DFT results

formula; space group; method; result
tetragonal Ca2Pt4CuP3 (calcium platinum copper phosphide); P-4m2; r2SCAN meta-GGA; "Ca 3d projected DOS at the Fermi level (states/eV per Ca atom) 0.26; Pt 5d projected DOS at the Fermi level (states/eV per Pt atom) 0.39; Cu 3d projected DOS at the Fermi level (states/eV per Cu atom) 0.13; P 3p projected DOS at the Fermi level (states/eV per P atom) 0.40"
orthorhombic Ni-Ir-Zn compound Ni2IrZn; Cmmm; r2SCAN meta-GGA; "absolute value of the nuclear quadrupole coupling constant of zinc 12.7 MHz; highest-frequency Zn NQR line 3.40 MHz"
orthorhombic Y-Ni-Ru-Al compound Y2NiRuAl4; Amm2; r2SCAN meta-GGA; "G 51.0 GPa; modulus of elasticity in tension 130 GPa; Poisson ratio 0.27; ρ_calc 5.05 g cm⁻³; bulk modulus 91.3 GPa; Ranganathan–Ostoja-Starzewski anisotropy index 0.77"
orthorhombic Au-Zn-In compound Au4ZnIn; Imma; r2SCAN meta-GGA; "average volume of gold atoms by Bader partitioning 19.9 Å³; average volume of zinc atoms by Bader partitioning 11.8 Å³; average volume of indium atoms by Bader partitioning 16.9 Å³"
tetragonal Y-Ir-Al-Sn compound Y2Ir4AlSn3; P-4m2; r2SCAN meta-GGA; "imaginary part of the interband dielectric function at 0.5 eV 60; imaginary part of the interband dielectric function at 0.75 eV 41; imaginary part of the interband dielectric function at 1 eV 26; imaginary part of the interband dielectric function at 1.25 eV 22; imaginary part of the interband dielectric function at 1.5 eV 18; imaginary part of the interband dielectric function at 2 eV 15"
Ba6PtRu2O12Cl2; P-3m1; r²SCAN shifted to the HSE06 gap; "long-wavelength limit of the optical refractive index n∞ 2.02; clamped-ion dielectric permittivity ε(∞) 4.08; RI at 589 nm 2.11; long-wavelength birefringence 0.047; birefringence value (Δn) at λ = 589 nm 0.052; E_onset (direct absorption, α = 1/μm) 2.77 eV"
Ca2Ga2Si; C2/m; r2SCAN meta-GGA; "EFG tensor eigenvalue Vzz for Si -1.45 ×10²¹ V/m²; electric field gradient asymmetry η at the silicon nucleus 0.17"
monoclinic Ba-Cu-Sn compound Ba2Cu2Sn; C2/c; r2SCAN meta-GGA; "average volume of barium atoms by Bader partitioning 28.2 Å³; average volume of copper atoms by Bader partitioning 22.6 Å³; average volume of tin atoms by Bader partitioning 37.9 Å³"